Calculated properties

DFT-PBEsol gives Al6Sb5As (Pm) an a of 7.460 Å, a b of 4.307 Å and a cell parameter along the c axis of 10.53 Å.